SevenNet-l3i5 (machine-learned potential) predicts that ScTi (P-3m1) (periodic 4/4 multilayer) has a formation energy of 0.02 eV per atom.
AM05 predicts that Rb2MoI4Br2 (I4/mmm) has a formation energy of -0.92 eV per atom.
r2SCAN-L predicts that Sc3Sb2 (R-3m) has a formation energy of -0.71 eV per atom.
HSE06 gives Ba3Y (P4/mmm) (remark: doubtful: it includes the strain energy of another functional's geometry) a formation energy of 0.17 eV per atom.
LDA predicts that PbMgSeTe (R3m) has a formation energy of -0.71 eV per atom.
PET-MAD-S 1.6 (machine-learned potential) gives BaPtInSn2 (Imm2) a formation energy of -0.77 eV per atom.
PBEsol predicts that Ga4Al2SbAs5 (C2) has a formation energy of -0.03 eV per atom.
r2SCAN+rVV10 gives Cd2MnS3 (P63mc) (remark: not the ground state) a formation energy of -0.93 eV per atom.
PET-OMat-S (machine-learned potential) gives Ba2MgCdZn2Se6 (C2/m) a formation energy of -1.18 eV per atom.
MS-B86bl gives W2TiMoSe8 (Pmm2) (remark: doubtful: it includes the strain energy of another functional's geometry) a formation energy of -0.59 eV per atom.
PBEsol gives In3Al2GaN6 (C2/m) (remark: doubtful) a formation energy of -0.28 eV per atom.
PET-OMAD-S (machine-learned potential) predicts that ZrAuZn2 (F-43m) has a formation energy of -0.39 eV per atom.